DFT results

Crystal & Space group & Functional & Result \\
\hline
Mg2PtIn8 & P4/mmm & r2SCAN & imaginary part of the dielectric constant due to interband transitions at 0.5 eV 187; imaginary part of the dielectric constant due to interband transitions at 0.75 eV 99; imaginary part of the dielectric constant due to interband transitions at 1 eV 63; imaginary part of the dielectric constant due to interband transitions at 1.25 eV 49; imaginary part of the dielectric constant due to interband transitions at 1.5 eV 44; imaginary part of the dielectric constant due to interband transitions at 2 eV 22 \\
Mg$_{12}$In$_{3}$Bi & P4/mmm & r2SCAN & mean Bader basin volume V$_{Bader}$ of Mg 11.4 Å3; mean Bader basin volume V$_{Bader}$ of In 57.1 Å3; mean Bader basin volume V$_{Bader}$ of Bi 53.8 Å3 \\